Calculated properties

compound, system, theory, ΔE_sub [eV]
A15 V3Pd, "Ca_{V} defect, 1 in 24", HSE, 2.84